| crystal | case | theory | remark | initial-state O 1s binding-energy shift (relative to its element's mean in the defect-free film) [eV] | initial-state O 1s binding-energy shift (relative to the same atom without the defect) [eV] |
|---|---|---|---|---|---|
| Ga2O3 with an amorphous structure | O atom (bonded to 4 Ga; 3.18 Å from the defect) at an O vacancy (charge +2; the missing O was bonded to 2 Ga; nearest metals Ga at 2.4 Å, Ga at 2.7 Å, Ga at 3.0 Å, Ga at 3.3 Å and Ga at 3.5 Å) | r2SCAN | not checked against measurements; a learned potential made the glass; without the cell's charged background, about 0.2 eV higher per unit of positive charge; with the core hole its sign may differ | 0.55 | 0.18 |
| melt-quenched amorphous InGaZnO4 (quench rate 270 K/ps) | O atom (bonded to 2 In, 1 Ga and 1 Zn; 2.61 Å from the defect) at an O vacancy holding two H (charge 0; as two H on metals; the missing O was bonded to 2 Ga and 1 Zn; nearest metals Zn at 1.8 Å, Ga at 2.0 Å, Ga at 2.2 Å, In at 3.6 Å and Zn at 3.7 Å) | r2SCAN | not checked against measurements; a learned potential made the glass; includes a lasting rearrangement of the glass; with the core hole its sign may differ | 0.73 | 0.50 |
| amorphous InGaZnO_x (In/Ga/Zn molar ratio 5/1/3) | O atom (bonded to 2 In and 1 Zn; to 2 In, 1 Ga and 1 Zn without the defect; 2.33 Å from the defect) at an O vacancy (charge +2; the missing O was bonded to 2 In and 1 Zn; nearest metals Zn at 2.0 Å, In at 2.4 Å, In at 2.5 Å, In at 3.4 Å and In at 3.5 Å) | r2SCAN | not checked against measurements; a learned potential made the glass; without the cell's charged background, about 0.2 eV higher per unit of positive charge; with the core hole its sign may differ | -0.01 | -0.18 |
| amorphous InGaZnO_x (In/Ga/Zn molar ratio 1/1/2) | O atom (bonded to 2 Ga and 1 Zn; 2.87 Å from the defect) at an O vacancy holding one H (charge +1; as H on metal; the missing O was bonded to 2 Ga and 1 Zn; nearest metals Ga at 1.8 Å, Ga at 2.1 Å, Ga at 3.2 Å, Zn at 3.4 Å and Zn at 3.4 Å) | r2SCAN | not checked against measurements; a learned potential made the glass; includes a lasting rearrangement of the glass; without the cell's charged background, about 0.2 eV higher per unit of positive charge; with the core hole its sign may differ | 0.00 | 0.24 |
| amorphous In-Ga-O with In:Ga = 1:5 | O atom (bonded to 3 Ga; 3.51 Å from the defect) at an O vacancy (charge +2; the missing O was bonded to 3 Ga; nearest metals Ga at 1.7 Å, Ga at 2.1 Å, Ga at 2.2 Å, Ga at 2.4 Å and Ga at 3.2 Å) | r2SCAN | not checked against measurements; a learned potential made the glass; without the cell's charged background, about 0.2 eV higher per unit of positive charge; with the core hole its sign may differ | 0.22 | 0.20 |
| amorphous Ga-Zn-O with Ga:Zn = 2:1 | O atom (bonded to 3 Ga; 2.96 Å from the defect) at interstitial H (charge -1; as a hydroxyl; nearest metals Ga at 2.5 Å, Ga at 2.5 Å, Zn at 2.6 Å, Zn at 2.7 Å and Ga at 3.1 Å) | r2SCAN | not checked against measurements; a learned potential made the glass; metals trap two of the electrons, and in HSE06 such forms are almost never as stable as charge +1; includes a lasting rearrangement of the glass; without the cell's charged background, about 0.2 eV higher per unit of positive charge; with the core hole its sign may differ | 0.56 | 0.05 |
| amorphous In-Zn-O with In:Zn = 1:3 | O atom (neighbours Zn at 1.86 Å (which has 4 O), Zn at 1.91 Å (4 O), Zn at 1.98 Å (4 O); 3.08 Å from the defect) at an O vacancy holding one H (charge +1; as H on metal; the missing O was bonded to 1 In and 3 Zn; nearest metals Zn at 1.9 Å, In at 2.1 Å, Zn at 2.3 Å, Zn at 2.8 Å and Zn at 3.2 Å) | r2SCAN | not checked against measurements; a learned potential made the glass; without the cell's charged background, about 0.2 eV higher per unit of positive charge; with the core hole its sign may differ | -0.40 | -0.51 |
| amorphous InGaZnO_x (In/Ga/Zn molar ratio 1/3/2) | O atom (bonded to 1 In and 2 Ga; 3.95 Å from the defect) at an O vacancy (charge +2; the missing O was bonded to 2 In and 1 Ga; nearest metals Ga at 2.0 Å, Ga at 2.4 Å, In at 2.4 Å, In at 3.0 Å and Ga at 3.0 Å) | r2SCAN | not checked against measurements; a learned potential made the glass; includes a lasting rearrangement of the glass; without the cell's charged background, about 0.2 eV higher per unit of positive charge; with the core hole its sign may differ | 0.49 | 0.47 |
| amorphous InGaZnO_x (In/Ga/Zn molar ratio 3/1/2) | O atom (bonded to 2 In, 1 Ga and 1 Zn; 3.48 Å from the defect) at an O vacancy (charge 0; the missing O was bonded to 1 In, 1 Ga and 2 Zn; nearest metals Ga at 1.8 Å, Zn at 1.9 Å, Zn at 2.4 Å, In at 2.5 Å and In at 3.4 Å) | r2SCAN | not checked against measurements; a learned potential made the glass; with the core hole its sign may differ | 0.37 | -0.09 |
| amorphous InGaZnO_x (In/Ga/Zn molar ratio 2/1/2) | O atom (bonded to 1 In, 1 Ga and 1 Zn; 2.98 Å from the defect) at an O vacancy holding one H (charge +1; as H on metal; the missing O was bonded to 1 In, 1 Ga and 2 Zn; nearest metals Zn at 2.0 Å, Zn at 2.0 Å, Ga at 2.2 Å, In at 2.9 Å and Zn at 3.1 Å) | r2SCAN | not checked against measurements; a learned potential made the glass; includes a lasting rearrangement of the glass; without the cell's charged background, about 0.2 eV higher per unit of positive charge; with the core hole its sign may differ | 0.17 | -0.24 |
| amorphous Ga-Zn-O with Ga:Zn = 1:1 | O atom (bonded to 3 Ga; 2.99 Å from the defect) at an O vacancy (charge +2; the missing O was bonded to 2 Ga and 2 Zn; nearest metals Ga at 1.8 Å, Ga at 2.4 Å, Zn at 2.5 Å, Zn at 2.8 Å and Zn at 2.8 Å) | r2SCAN | not checked against measurements; a learned potential made the glass; includes a lasting rearrangement of the glass; without the cell's charged background, about 0.2 eV higher per unit of positive charge; with the core hole its sign may differ | -0.26 | 0.18 |
| amorphous Ga-Zn-O with Ga:Zn = 1:5 | O atom (bonded to 1 Ga and 3 Zn; 2.62 Å from the defect) at an O vacancy holding one H (charge -1; as H on metal; the missing O was bonded to 4 Zn; nearest metals Zn at 1.4 Å, Zn at 1.6 Å, Zn at 1.8 Å, Zn at 2.2 Å and Zn at 3.6 Å) | r2SCAN | not checked against measurements; a learned potential made the glass; metals trap two of the electrons, and in HSE06 such forms are almost never as stable as charge +1; without the cell's charged background, about 0.2 eV higher per unit of positive charge; with the core hole its sign may differ | 0.44 | 0.28 |